First-principles data

RbCl3 (#166) by DFT-r2SCAN => r2SCAN high-frequency relative permittivity 3.28